Relaxed structures from a DFT study of Be on Si's site next to F on C's site in SiC (P63mc)

They can include metastable forms and reference structures, such as a clean host or a free molecule. Learned potentials proposed many of the starting structures, and made any amorphous part.

A periodic cell (BeC79FSi79, charge +1), relaxed in HSE06:
160
Lattice="-6.1457 10.6446 0 7.6821 -2.6612 -10.0564 -12.2914 -5.3223 0" pbc="T T T"
Si 1.543 -2.667 -10.053
Si 3.076 -0.001 -10.055
Si -4.628 -2.659 -10.048
Si -1.524 -2.666 -10.042
Si 0.011 -0.009 -10.041
Si -1.546 2.676 -10.049
C -6.153 -5.314 -8.179
C -3.068 -5.315 -8.177
C -7.684 -2.661 -8.172
C -4.608 -2.658 -8.17
C -1.537 -2.659 -8.167
C 1.535 -2.66 -8.171
C 4.599 -2.656 -8.178
C -9.218 -0.008 -8.179
C -6.151 -0.001 -8.166
C -3.071 0 -8.181
C 0 0.001 -8.167
C 3.071 0.001 -8.172
C -7.673 2.665 -8.18
C -4.609 2.668 -8.166
C -1.537 2.659 -8.169
C 1.535 2.66 -8.173
C -6.145 5.325 -8.172
C -3.074 5.324 -8.17
C -0.004 5.315 -8.177
C -10.756 2.662 -8.146
Si -4.614 -6.171 -7.584
Si -9.186 1.757 -7.592
Si -7.676 4.438 -7.551
Si 1.536 4.431 -7.55
Si -0.037 7.081 -7.584
Si -6.15 -3.541 -7.538
Si -3.074 -3.541 -7.54
Si 0.002 -3.548 -7.54
Si -7.677 -0.89 -7.544
Si -4.612 -0.881 -7.543
Si -1.541 -0.883 -7.541
Si 1.537 -0.888 -7.538
Si 4.604 -0.883 -7.538
Si -6.136 1.772 -7.547
Si -3.079 1.774 -7.545
Si -0.001 1.775 -7.54
Si 3.073 1.774 -7.542
Si -4.609 4.435 -7.54
Si -1.545 4.433 -7.542
Si -3.079 7.096 -7.537
C -7.686 -6.206 -5.653
C -6.146 -3.553 -5.653
C -9.22 -3.546 -5.651
C -10.756 -0.888 -5.655
C -4.609 -0.888 -5.65
C -1.54 -0.888 -5.651
C -12.313 1.769 -5.66
C -9.201 1.765 -5.664
C -3.073 1.774 -5.652
C -0.002 1.774 -5.65
C -7.681 4.436 -5.656
C -10.761 4.457 -5.66
C -6.147 7.098 -5.651
C -3.068 7.102 -5.652
C -3.076 -3.554 -5.648
C -7.685 -0.885 -5.65
C 1.534 -0.886 -5.65
C -6.147 1.775 -5.649
C -4.606 4.439 -5.648
C -1.534 4.44 -5.648
Si -10.76 2.665 -5.495
Si -6.173 -5.322 -4.985
Si -7.68 -2.665 -5.029
Si -4.615 -2.664 -5.023
Si -1.537 -2.661 -5.03
Si -9.221 -0.02 -5.04
Si -6.143 -0.001 -5.031
Si -3.073 0 -5.028
Si -0.002 -0.002 -5.029
Si 3.069 0.001 -5.024
Si -13.842 2.687 -4.984
Si -7.665 2.673 -5.04
Si -4.605 2.665 -5.032
Si -1.537 2.662 -5.031
Si 1.536 2.654 -5.03
Si -9.207 5.322 -5.038
Si -6.138 5.327 -5.031
Si -3.071 5.332 -5.023
Si 0.005 5.314 -5.038
Si -4.608 7.985 -5.026
C -12.281 0.037 -3.151
C -9.243 5.293 -3.151
C -9.223 -5.319 -3.142
C -10.757 -2.658 -3.142
C -7.682 -2.656 -3.145
C -4.605 -2.67 -3.14
C -9.211 0.004 -3.148
C -6.143 -0.002 -3.144
C -3.071 0.001 -3.142
C -0.005 -0.002 -3.142
C -13.829 2.67 -3.139
C -7.678 2.651 -3.147
C -4.604 2.658 -3.145
C -1.535 2.67 -3.144
C -12.298 5.319 -3.139
C -6.147 5.319 -3.144
C -3.064 5.324 -3.139
C -7.691 7.977 -3.144
C -4.619 7.984 -3.142
F -10.507 2.521 -3.013
Si -10.755 -4.442 -2.515
Si -7.667 -4.444 -2.522
Si -12.292 -1.779 -2.511
Si -9.209 -1.799 -2.511
Si -6.14 -1.782 -2.514
Si -3.079 -1.777 -2.514
Si -13.832 0.939 -2.506
Si -7.663 0.875 -2.5
Si -4.604 0.885 -2.514
Si -1.535 0.887 -2.514
Si -15.353 3.54 -2.523
Si -6.118 3.552 -2.51
Si -3.07 3.557 -2.514
Si -10.8 6.187 -2.507
Si -7.676 6.212 -2.511
Si -4.602 6.213 -2.516
Si -6.148 8.868 -2.515
Si -10.739 0.714 -2.438
Si -9.058 3.62 -2.438
Be -12.621 3.738 -2.374
C -10.756 -4.434 -0.619
C -12.291 -1.769 -0.624
C -9.216 -1.771 -0.623
C -6.144 -1.775 -0.623
C -13.828 0.891 -0.618
C -10.751 0.889 -0.62
C -7.679 0.885 -0.618
C -4.61 0.888 -0.624
C -1.536 0.889 -0.619
C -15.365 3.548 -0.625
C -9.217 3.544 -0.62
C -6.146 3.546 -0.622
C -12.301 3.554 -0.621
C -3.075 3.55 -0.624
C -13.825 6.212 -0.625
C -10.757 6.208 -0.618
C -7.684 6.205 -0.625
C -4.611 6.207 -0.625
C -9.22 8.87 -0.623
C -6.148 8.87 -0.619
Si -10.753 -2.659 -0.008
Si -7.677 -2.668 -0.002
Si -15.363 0.004 -0.002
Si -3.077 0 -0.009
Si 0 0 -0.009
Si -13.809 2.675 -0.008
Si -10.801 2.688 -0.017
Si -1.542 2.665 -0.008
Si -15.356 5.32 -0.017
Si -12.293 5.3 -0.007
Si -6.144 5.323 -0.001
Si -10.757 7.979 -0.001
Si -7.686 7.983 -0.01
Si -4.603 7.982 -0.014

A periodic cell (BeC79FSi79, charge -1), relaxed in HSE06:
160
Lattice="-6.1457 10.6446 0 7.6821 -2.6612 -10.0564 -12.2914 -5.3223 0" pbc="T T T"
Si -4.607 -2.655 -10.049
Si -1.521 -2.671 -10.031
Si -3.095 0.012 -10.05
Si 0.016 -0.011 -10.03
Si -1.538 2.654 -10.046
C -6.159 -5.306 -8.198
C -3.065 -5.315 -8.192
C -7.688 -2.652 -8.176
C -4.612 -2.66 -8.163
C -1.53 -2.666 -8.151
C 1.535 -2.663 -8.172
C 4.593 -2.655 -8.198
C -9.224 0.007 -8.17
C -6.149 0.001 -8.172
C -3.074 0.001 -8.152
C 0.007 -0.006 -8.151
C 3.071 0.003 -8.174
C -10.767 2.669 -8.182
C -7.687 2.661 -8.17
C -4.611 2.661 -8.17
C -1.538 2.663 -8.157
C 1.533 2.663 -8.171
C -6.144 5.319 -8.169
C -3.072 5.319 -8.172
C -0.004 5.311 -8.195
Si -4.618 -6.172 -7.597
Si -9.225 1.78 -7.552
Si -0.035 7.085 -7.598
Si 0.002 -3.554 -7.533
Si -6.153 -3.537 -7.543
Si -3.076 -3.55 -7.536
Si -7.682 -0.879 -7.544
Si -4.613 -0.883 -7.536
Si -1.54 -0.888 -7.532
Si 1.54 -0.891 -7.533
Si 4.607 -0.883 -7.548
Si -6.145 1.771 -7.544
Si -3.078 1.774 -7.535
Si -0.002 1.774 -7.535
Si 3.071 1.778 -7.543
Si -7.684 4.434 -7.545
Si -4.608 4.428 -7.542
Si -1.537 4.436 -7.536
Si 1.532 4.439 -7.545
Si -3.079 7.093 -7.546
C -7.693 -6.202 -5.663
C -9.225 -3.54 -5.653
C -6.159 -3.535 -5.661
C -10.758 -0.876 -5.652
C -7.692 -0.871 -5.65
C -12.347 1.769 -5.734
C -7.688 4.43 -5.651
C -10.777 4.487 -5.732
C -3.087 7.099 -5.663
C -3.08 -3.567 -5.64
C -4.609 -0.891 -5.644
C -1.539 -0.895 -5.641
C 1.533 -0.888 -5.647
C -9.261 1.801 -5.624
C -6.155 1.773 -5.647
C -3.071 1.778 -5.642
C -0.001 1.777 -5.645
C -4.608 4.435 -5.648
C -1.526 4.45 -5.639
C -6.151 7.09 -5.646
Si -10.85 2.717 -5.294
Si -6.173 -5.305 -5.002
Si -10.756 -2.653 -5.026
Si -7.688 -2.652 -5.025
Si -4.616 -2.671 -5.022
Si -1.545 -2.675 -5.024
Si -12.278 0.033 -5.023
Si -9.228 0.007 -5.015
Si -6.143 -0.004 -5.026
Si -3.072 -0.001 -5.026
Si -0.002 -0.002 -5.026
Si 3.069 0.005 -5.025
Si -7.686 2.665 -5.014
Si -4.61 2.662 -5.025
Si -1.532 2.674 -5.024
Si -9.236 5.292 -5.023
Si -6.146 5.316 -5.026
Si -3.071 5.333 -5.022
Si -4.616 7.981 -5.024
Si -1.565 8 -5.004
F -11.283 2.958 -3.713
C -13.882 2.679 -3.154
C -12.326 5.351 -3.152
C -9.234 -5.312 -3.145
C -7.685 -2.655 -3.142
C -4.598 -2.69 -3.139
C -10.753 -2.646 -3.142
C -9.174 -0.016 -3.138
C -6.114 -0.023 -3.141
C -3.058 -0.001 -3.141
C -0.007 -0.005 -3.143
C -12.211 0.113 -3.132
C -7.633 2.627 -3.134
C -4.589 2.657 -3.141
C -1.511 2.694 -3.141
C -9.268 5.192 -3.134
C -6.147 5.306 -3.141
C -3.056 5.33 -3.14
C -7.703 7.945 -3.141
C -4.635 7.983 -3.143
Si -10.758 -4.431 -2.519
Si -7.674 -4.44 -2.526
Si -9.204 -1.777 -2.512
Si -6.133 -1.8 -2.516
Si -3.077 -1.79 -2.519
Si -12.259 -1.708 -2.518
Si -7.638 0.859 -2.511
Si -4.593 0.882 -2.517
Si -1.525 0.902 -2.519
Si -13.804 0.956 -2.519
Si -15.369 3.544 -2.527
Si -6.125 3.537 -2.509
Si -3.059 3.563 -2.52
Be -12.562 3.701 -2.467
Si -10.794 6.146 -2.518
Si -7.716 6.146 -2.518
Si -4.606 6.211 -2.517
Si -6.163 8.853 -2.519
Si -10.592 0.969 -2.413
Si -9.2 3.365 -2.412
C -10.755 -4.432 -0.627
C -12.284 -1.761 -0.629
C -9.206 -1.775 -0.622
C -6.139 -1.784 -0.621
C -13.82 0.892 -0.622
C -10.734 0.874 -0.555
C -7.671 0.879 -0.615
C -4.608 0.887 -0.629
C -1.536 0.894 -0.63
C -15.365 3.548 -0.626
C -12.277 3.537 -0.646
C -9.195 3.536 -0.553
C -6.139 3.543 -0.617
C -3.073 3.556 -0.63
C -13.825 6.204 -0.623
C -10.751 6.195 -0.621
C -7.686 6.193 -0.629
C -4.611 6.211 -0.623
C -9.219 8.866 -0.629
C -6.15 8.868 -0.627
Si -10.747 -2.654 -0.016
Si -7.675 -2.675 -0.002
Si -15.357 0.011 -0.008
Si -6.139 -0.01 0
Si -3.076 0 -0.018
Si -0.001 0.001 -0.016
Si -16.896 2.666 -0.007
Si -13.795 2.677 -0.024
Si -4.603 2.662 -0.002
Si -1.537 2.674 -0.021
Si -15.361 5.319 -0.01
Si -12.287 5.282 -0.022
Si -6.145 5.319 -0.003
Si -10.752 7.965 -0.006
Si -7.685 7.97 -0.02

A periodic cell (BeC79FSi79, charge +1), relaxed in DD-r2SCAN (15.1% exact exchange):
160
Lattice="-6.1389 10.6329 0 7.6736 -2.6582 -10.0476 -12.2778 -5.3164 0" pbc="T T T"
Si -4.623 -2.657 -10.038
Si -1.522 -2.663 -10.032
Si 1.541 -2.665 -10.043
Si 0.011 -0.009 -10.031
Si 3.073 -0.001 -10.045
Si -1.544 2.673 -10.038
C -6.146 -5.309 -8.171
C -3.065 -5.31 -8.169
C -7.676 -2.658 -8.164
C -4.603 -2.656 -8.161
C -1.535 -2.657 -8.159
C 1.533 -2.657 -8.162
C 4.594 -2.654 -8.17
C -9.208 -0.008 -8.171
C -6.144 -0.001 -8.157
C -3.067 -0.001 -8.173
C 0 0 -8.159
C 3.068 0 -8.163
C -7.665 2.661 -8.172
C -4.604 2.665 -8.157
C -1.536 2.656 -8.161
C 1.533 2.657 -8.165
C -6.138 5.318 -8.163
C -3.07 5.318 -8.162
C -0.004 5.309 -8.169
C -10.744 2.659 -8.138
Si -4.609 -6.163 -7.577
Si -9.175 1.754 -7.584
Si -0.037 7.072 -7.577
Si -6.143 -3.538 -7.53
Si -3.07 -3.538 -7.533
Si 0.001 -3.545 -7.532
Si -7.668 -0.889 -7.536
Si -4.606 -0.881 -7.535
Si -1.539 -0.883 -7.534
Si 1.535 -0.887 -7.53
Si 4.599 -0.883 -7.53
Si -6.13 1.769 -7.538
Si -3.075 1.771 -7.537
Si -0.001 1.772 -7.532
Si 3.069 1.772 -7.534
Si -7.667 4.432 -7.543
Si -4.604 4.429 -7.532
Si -1.543 4.427 -7.534
Si 1.534 4.425 -7.543
Si -3.076 7.087 -7.529
C -12.299 1.767 -5.654
C -9.192 1.763 -5.658
C -10.749 4.451 -5.655
C -7.677 -6.2 -5.646
C -3.073 -3.551 -5.642
C -9.21 -3.543 -5.645
C -6.14 -3.549 -5.647
C -10.744 -0.887 -5.649
C -7.677 -0.884 -5.643
C -4.604 -0.887 -5.644
C -1.538 -0.888 -5.645
C 1.532 -0.885 -5.644
C -6.141 1.773 -5.643
C -3.07 1.772 -5.645
C -0.002 1.772 -5.644
C -7.672 4.431 -5.65
C -4.601 4.434 -5.642
C -1.531 4.435 -5.641
C -6.141 7.089 -5.645
C -3.065 7.093 -5.646
Si -10.749 2.662 -5.498
Si -6.166 -5.317 -4.979
Si -7.672 -2.662 -5.023
Si -4.61 -2.662 -5.018
Si -1.535 -2.659 -5.025
Si -9.212 -0.019 -5.033
Si -6.137 -0.002 -5.024
Si -3.07 0 -5.022
Si -0.002 -0.003 -5.023
Si 3.066 0.001 -5.018
Si -13.826 2.683 -4.978
Si -7.658 2.67 -5.034
Si -4.6 2.661 -5.026
Si -1.535 2.658 -5.025
Si 1.534 2.65 -5.025
Si -9.197 5.315 -5.032
Si -6.131 5.321 -5.025
Si -3.068 5.326 -5.017
Si 0.006 5.308 -5.032
Si -4.603 7.975 -5.021
C -9.213 -5.314 -3.139
C -10.745 -2.656 -3.139
C -7.674 -2.653 -3.142
C -4.6 -2.667 -3.136
C -12.265 0.037 -3.146
C -9.202 0.005 -3.143
C -6.136 -0.002 -3.139
C -3.068 0.001 -3.138
C -0.005 -0.002 -3.139
C -7.671 2.649 -3.143
C -13.815 2.665 -3.136
C -4.599 2.655 -3.141
C -1.533 2.666 -3.14
C -12.284 5.314 -3.136
C -9.233 5.285 -3.147
C -6.14 5.313 -3.14
C -3.06 5.318 -3.135
C -7.683 7.967 -3.14
C -4.614 7.975 -3.139
F -10.494 2.517 -2.999
Si -10.742 -4.438 -2.512
Si -7.659 -4.44 -2.519
Si -12.279 -1.778 -2.507
Si -9.199 -1.797 -2.507
Si -6.133 -1.78 -2.51
Si -3.076 -1.776 -2.511
Si -13.817 0.938 -2.503
Si -7.655 0.874 -2.496
Si -4.599 0.884 -2.51
Si -1.533 0.886 -2.511
Si -15.336 3.535 -2.52
Si -6.112 3.548 -2.506
Si -3.066 3.553 -2.51
Si -10.788 6.18 -2.503
Si -7.668 6.204 -2.508
Si -4.597 6.206 -2.513
Si -6.141 8.857 -2.512
Si -10.727 0.717 -2.435
Si -9.051 3.613 -2.435
Be -12.604 3.732 -2.372
C -10.744 -4.429 -0.618
C -12.278 -1.767 -0.622
C -9.205 -1.77 -0.621
C -6.137 -1.773 -0.621
C -13.813 0.889 -0.616
C -10.74 0.887 -0.619
C -7.67 0.884 -0.616
C -4.605 0.887 -0.622
C -1.534 0.887 -0.618
C -15.348 3.543 -0.623
C -12.286 3.55 -0.617
C -9.207 3.54 -0.619
C -6.139 3.542 -0.621
C -3.071 3.546 -0.622
C -13.81 6.205 -0.624
C -10.745 6.201 -0.617
C -7.676 6.198 -0.623
C -4.605 6.2 -0.624
C -9.21 8.86 -0.622
C -6.141 8.86 -0.618
Si -10.741 -2.657 -0.007
Si -7.668 -2.666 -0.001
Si -15.346 0.004 -0.001
Si -3.074 -0.001 -0.007
Si 0 0 -0.009
Si -13.794 2.672 -0.006
Si -10.788 2.684 -0.016
Si -1.541 2.662 -0.007
Si -15.338 5.314 -0.016
Si -12.279 5.293 -0.006
Si -6.137 5.316 0.001
Si -10.745 7.97 0.001
Si -7.677 7.973 -0.009
Si -4.598 7.973 -0.013

A periodic cell (BeC79FSi79, charge -1), relaxed in DD-r2SCAN (15.1% exact exchange):
160
Lattice="-6.1389 10.6329 0 7.6736 -2.6582 -10.0476 -12.2778 -5.3164 0" pbc="T T T"
Si -4.603 -2.651 -10.039
Si -1.521 -2.667 -10.021
Si 1.541 -2.667 -10.046
Si -3.092 0.013 -10.041
Si 0.015 -0.01 -10.02
Si -1.537 2.652 -10.036
C -6.153 -5.3 -8.19
C -3.063 -5.308 -8.184
C -4.608 -2.656 -8.155
C 1.532 -2.66 -8.164
C 4.587 -2.651 -8.19
C -7.681 -2.649 -8.168
C -9.215 0.008 -8.162
C -6.143 0.002 -8.164
C 3.067 0.003 -8.166
C -10.756 2.667 -8.176
C -7.68 2.658 -8.162
C -4.607 2.658 -8.162
C 1.53 2.661 -8.164
C -6.139 5.314 -8.161
C -3.07 5.313 -8.165
C -0.006 5.306 -8.187
C -1.529 -2.663 -8.143
C -3.072 0.001 -8.144
C 0.006 -0.005 -8.143
C -1.537 2.66 -8.149
Si -4.614 -6.165 -7.589
Si -0.035 7.078 -7.59
Si -6.148 -3.532 -7.536
Si -3.074 -3.545 -7.528
Si 0.001 -3.55 -7.526
Si -7.675 -0.877 -7.537
Si -4.609 -0.881 -7.529
Si -1.54 -0.886 -7.525
Si 1.537 -0.889 -7.526
Si 4.6 -0.881 -7.541
Si -9.216 1.779 -7.545
Si -6.139 1.77 -7.536
Si -3.076 1.772 -7.528
Si -0.003 1.773 -7.528
Si 3.067 1.777 -7.536
Si -7.676 4.43 -7.537
Si -4.604 4.424 -7.535
Si -1.536 4.432 -7.529
Si 1.53 4.435 -7.538
Si -3.077 7.086 -7.538
C -7.686 -6.194 -5.657
C -6.153 -3.53 -5.656
C -12.334 1.768 -5.728
C -10.767 4.482 -5.726
C -3.086 7.091 -5.658
C -3.078 -3.562 -5.635
C -9.216 -3.536 -5.647
C -10.748 -0.875 -5.646
C -7.685 -0.869 -5.644
C -4.605 -0.889 -5.638
C -1.538 -0.893 -5.636
C 1.53 -0.887 -5.641
C -9.254 1.801 -5.617
C -6.15 1.772 -5.641
C -3.069 1.777 -5.636
C -0.002 1.775 -5.64
C -7.68 4.425 -5.645
C -4.604 4.43 -5.643
C -1.526 4.446 -5.634
C -6.146 7.082 -5.64
Si -10.841 2.716 -5.284
Si -6.168 -5.297 -4.998
Si -4.612 -2.667 -5.017
Si -1.545 -2.672 -5.019
Si -10.745 -2.649 -5.021
Si -7.68 -2.648 -5.02
Si -12.266 0.034 -5.018
Si -9.219 0.008 -5.009
Si -6.138 -0.003 -5.021
Si -3.069 0 -5.02
Si -0.003 -0.002 -5.021
Si 3.064 0.005 -5.02
Si -7.679 2.663 -5.008
Si -4.606 2.66 -5.02
Si -1.531 2.672 -5.019
Si -9.227 5.287 -5.019
Si -6.141 5.311 -5.021
Si -3.069 5.327 -5.017
Si -4.612 7.972 -5.019
Si -1.565 7.991 -4.999
F -11.282 2.962 -3.712
C -13.87 2.675 -3.152
C -12.314 5.349 -3.15
C -9.225 -5.306 -3.142
C -7.678 -2.651 -3.139
C -4.594 -2.686 -3.137
C -10.742 -2.642 -3.139
C -9.164 -0.016 -3.134
C -6.109 -0.022 -3.138
C -3.056 0 -3.138
C -0.008 -0.004 -3.14
C -12.2 0.112 -3.129
C -7.624 2.624 -3.13
C -4.585 2.655 -3.138
C -1.511 2.691 -3.138
C -9.259 5.189 -3.131
C -6.141 5.301 -3.138
C -3.055 5.324 -3.137
C -7.695 7.937 -3.138
C -4.631 7.975 -3.14
Si -10.747 -4.426 -2.517
Si -7.666 -4.434 -2.523
Si -9.195 -1.775 -2.509
Si -6.127 -1.797 -2.513
Si -3.075 -1.788 -2.516
Si -12.247 -1.707 -2.515
Si -7.63 0.858 -2.508
Si -4.589 0.882 -2.514
Si -1.525 0.902 -2.516
Si -13.79 0.956 -2.516
Si -15.353 3.54 -2.525
Si -6.119 3.534 -2.505
Si -3.057 3.56 -2.516
Be -12.546 3.696 -2.47
Si -10.784 6.14 -2.515
Si -7.708 6.141 -2.515
Si -4.602 6.205 -2.514
Si -6.157 8.845 -2.516
Si -10.581 0.965 -2.409
Si -9.189 3.363 -2.408
C -10.745 -4.426 -0.626
C -12.271 -1.759 -0.627
C -9.197 -1.773 -0.62
C -6.133 -1.781 -0.62
C -13.805 0.892 -0.621
C -10.723 0.873 -0.554
C -7.664 0.879 -0.614
C -4.604 0.887 -0.627
C -1.536 0.893 -0.629
C -15.349 3.545 -0.625
C -12.264 3.534 -0.643
C -9.185 3.532 -0.552
C -6.133 3.539 -0.616
C -3.07 3.553 -0.629
C -13.811 6.197 -0.622
C -10.74 6.188 -0.62
C -7.679 6.187 -0.628
C -4.606 6.205 -0.622
C -9.21 8.856 -0.627
C -6.145 8.859 -0.626
Si -10.736 -2.65 -0.014
Si -7.668 -2.672 -0.001
Si -15.341 0.012 -0.007
Si -3.074 0 -0.017
Si -0.002 0.002 -0.016
Si -16.878 2.664 -0.006
Si -13.781 2.674 -0.023
Si -4.599 2.66 -0.001
Si -1.537 2.672 -0.019
Si -15.345 5.313 -0.01
Si -12.274 5.276 -0.022
Si -6.139 5.314 -0.002
Si -10.742 7.957 -0.005
Si -7.678 7.962 -0.018

A periodic cell (BeC79FSi79, charge +1), relaxed in r2SCAN:
160
Lattice="-6.1558 10.6621 0 7.6947 -2.6655 -10.0771 -12.3115 -5.3311 0" pbc="T T T"
Si -4.636 -2.664 -10.067
Si -1.526 -2.671 -10.061
Si 1.546 -2.672 -10.072
Si 0.011 -0.009 -10.06
Si 3.082 -0.002 -10.074
Si -1.548 2.681 -10.068
Si 1.541 2.666 -10.076
C -6.163 -5.324 -8.194
C -3.073 -5.325 -8.193
C -7.697 -2.665 -8.188
C -4.616 -2.663 -8.186
C -1.54 -2.664 -8.183
C 1.538 -2.665 -8.186
C 4.608 -2.661 -8.194
C -9.233 -0.008 -8.195
C -6.161 -0.001 -8.182
C -3.076 -0.001 -8.198
C -0.001 0 -8.184
C 3.077 0 -8.187
C -10.774 2.666 -8.166
C -7.686 2.668 -8.196
C -4.617 2.672 -8.182
C -1.54 2.664 -8.185
C 1.538 2.665 -8.189
C -6.155 5.333 -8.188
C -3.079 5.332 -8.186
C -0.004 5.324 -8.193
Si -4.622 -6.183 -7.599
Si 0.001 -3.555 -7.554
Si -6.16 -3.548 -7.552
Si -3.079 -3.548 -7.555
Si -7.689 -0.891 -7.558
Si -4.619 -0.883 -7.558
Si -1.544 -0.885 -7.556
Si 1.539 -0.89 -7.552
Si 4.611 -0.886 -7.551
Si -9.202 1.76 -7.607
Si -6.147 1.774 -7.56
Si -3.084 1.776 -7.559
Si -0.001 1.777 -7.555
Si 3.078 1.777 -7.556
Si -7.689 4.444 -7.565
Si -4.616 4.442 -7.555
Si -1.547 4.44 -7.556
Si 1.538 4.438 -7.565
Si -3.084 7.107 -7.551
Si -0.035 7.093 -7.599
C -7.698 -6.217 -5.663
C -9.236 -3.553 -5.662
C -6.157 -3.559 -5.664
C -3.081 -3.561 -5.659
C -10.774 -0.89 -5.666
C -7.698 -0.887 -5.66
C -4.617 -0.89 -5.661
C -1.543 -0.89 -5.662
C 1.536 -0.888 -5.661
C -12.332 1.772 -5.67
C -9.218 1.768 -5.674
C -6.158 1.778 -5.659
C -3.078 1.777 -5.662
C -0.002 1.777 -5.661
C -7.693 4.443 -5.666
C -4.614 4.446 -5.658
C -1.536 4.447 -5.658
C -10.778 4.463 -5.671
C -6.157 7.109 -5.662
C -3.074 7.113 -5.662
Si -10.778 2.669 -5.5
Si -6.183 -5.331 -4.993
Si -7.694 -2.669 -5.038
Si -4.623 -2.669 -5.032
Si -1.54 -2.666 -5.039
Si -9.237 -0.019 -5.048
Si -6.154 -0.001 -5.039
Si -3.079 0 -5.037
Si -0.002 -0.003 -5.038
Si 3.074 0.001 -5.033
Si -13.864 2.69 -4.992
Si -7.679 2.678 -5.049
Si -4.613 2.669 -5.041
Si -1.54 2.666 -5.04
Si 1.538 2.658 -5.04
Si -9.222 5.33 -5.047
Si -6.148 5.336 -5.04
Si -3.076 5.341 -5.031
Si 0.006 5.322 -5.047
Si -4.615 7.997 -5.035
C -7.695 -2.66 -3.151
C -12.3 0.036 -3.156
C -9.228 0.005 -3.153
C -7.692 2.656 -3.152
C -4.612 2.662 -3.151
C -9.258 5.301 -3.157
C -7.704 7.989 -3.15
C -9.238 -5.329 -3.148
C -10.775 -2.664 -3.148
C -4.613 -2.674 -3.145
C -6.154 -0.002 -3.149
C -3.076 0.001 -3.148
C -0.005 -0.002 -3.149
C -13.852 2.673 -3.145
C -1.537 2.673 -3.15
C -12.317 5.328 -3.145
C -6.156 5.328 -3.149
C -3.069 5.332 -3.144
C -4.626 7.997 -3.148
F -10.531 2.531 -3.018
Si -10.772 -4.451 -2.52
Si -7.68 -4.452 -2.526
Si -12.313 -1.784 -2.514
Si -9.225 -1.802 -2.514
Si -6.15 -1.785 -2.517
Si -3.084 -1.781 -2.518
Si -13.855 0.941 -2.511
Si -7.677 0.877 -2.503
Si -4.612 0.886 -2.517
Si -1.538 0.888 -2.518
Si -15.378 3.544 -2.527
Si -6.128 3.558 -2.513
Si -3.075 3.563 -2.517
Si -10.818 6.197 -2.511
Si -7.688 6.222 -2.515
Si -4.609 6.223 -2.52
Si -6.157 8.882 -2.52
Si -10.758 0.713 -2.441
Si -9.073 3.627 -2.442
Be -12.639 3.742 -2.379
C -10.774 -4.442 -0.621
C -12.312 -1.773 -0.624
C -9.231 -1.775 -0.623
C -6.154 -1.778 -0.623
C -13.851 0.892 -0.618
C -10.769 0.889 -0.622
C -7.692 0.886 -0.618
C -4.617 0.889 -0.624
C -1.539 0.89 -0.62
C -15.39 3.553 -0.626
C -12.321 3.56 -0.621
C -9.232 3.551 -0.621
C -6.155 3.551 -0.622
C -3.079 3.556 -0.624
C -13.848 6.222 -0.626
C -10.774 6.218 -0.618
C -7.697 6.216 -0.625
C -4.618 6.217 -0.625
C -9.235 8.884 -0.623
C -6.157 8.885 -0.62
Si -10.771 -2.664 -0.006
Si -7.689 -2.673 0
Si -15.388 0.004 0
Si -3.082 -0.001 -0.007
Si 0 0 -0.01
Si -13.831 2.679 -0.006
Si -10.819 2.692 -0.018
Si -1.545 2.669 -0.006
Si -15.381 5.329 -0.015
Si -12.313 5.308 -0.005
Si -10.774 7.992 0.001
Si -7.698 7.996 -0.008
Si -4.61 7.995 -0.012
